According to DFT (r2SCAN), orthorhombic AuNiTa in Imm2 has an absorptive part of the interband relative permittivity at 0.5 eV of 12, an absorptive part of the interband relative permittivity at 0.75 eV of 18, an absorptive part of the interband relative permittivity at 1 eV of 22, an absorptive part of the interband relative permittivity at 1.25 eV of 27, an absorptive part of the interband relative permittivity at 1.5 eV of 18 and an absorptive part of the interband relative permittivity at 2 eV of 20. According to DFT (r2SCAN), YIrCuGe2 in I-4m2 has an absorptive part of the interband relative permittivity at 0.5 eV of 56, an absorptive part of the interband relative permittivity at 0.75 eV of 46, an absorptive part of the interband relative permittivity at 1 eV of 39, an absorptive part of the interband relative permittivity at 1.25 eV of 20, an absorptive part of the interband relative permittivity at 1.5 eV of 15 and an absorptive part of the interband relative permittivity at 2 eV of 10. According to DFT (r2SCAN), orthorhombic Lu2PtSi in Amm2 has an absorptive part of the interband relative permittivity at 0.5 eV of 37, an absorptive part of the interband relative permittivity at 0.75 eV of 33, an absorptive part of the interband relative permittivity at 1 eV of 34, an absorptive part of the interband relative permittivity at 1.25 eV of 28, an absorptive part of the interband relative permittivity at 1.5 eV of 23 and an absorptive part of the interband relative permittivity at 2 eV of 20. At the DFT (r2SCAN) level, tetragonal Ni5RuZn4 in P4/mmm shows an absorptive part of the interband relative permittivity at 0.5 eV of 148, an absorptive part of the interband relative permittivity at 0.75 eV of 57, an absorptive part of the interband relative permittivity at 1 eV of 41, an absorptive part of the interband relative permittivity at 1.25 eV of 32, an absorptive part of the interband relative permittivity at 1.5 eV of 25 and an absorptive part of the interband relative permittivity at 2 eV of 21. At the DFT (r2SCAN) level, orthorhombic AlLa2Pd2 in Immm shows an absorptive part of the interband relative permittivity at 3 eV of 8.5 and an absorptive part of the interband relative permittivity at 5 eV of 8.3. At the DFT (r2SCAN) level, orthorhombic AuCNb3 in Cmcm shows an absorptive part of the interband relative permittivity at 0.5 eV of 70, an absorptive part of the interband relative permittivity at 0.75 eV of 51, an absorptive part of the interband relative permittivity at 1 eV of 39, an absorptive part of the interband relative permittivity at 1.25 eV of 38, an absorptive part of the interband relative permittivity at 1.5 eV of 30 and an absorptive part of the interband relative permittivity at 2 eV of 26. According to DFT (r2SCAN), tetragonal Au4Cu2Ga in I4/mmm has an absorptive part of the interband relative permittivity at 0.5 eV of 49, an absorptive part of the interband relative permittivity at 0.75 eV of 52, an absorptive part of the interband relative permittivity at 1 eV of 46, an absorptive part of the interband relative permittivity at 1.25 eV of 32, an absorptive part of the interband relative permittivity at 1.5 eV of 15 and an absorptive part of the interband relative permittivity at 2 eV of 11. According to DFT (r2SCAN), tetragonal AgLa2NRu in P4/mmm has an absorptive part of the interband relative permittivity at 3 eV of 7.6 and an absorptive part of the interband relative permittivity at 5 eV of 7.0.